r²SCAN+D3(BJ) run on C5H3I2N [Fmm2], +0.75% uniaxial strain along [100] finished: electron effective mass m* = 0.87 m₀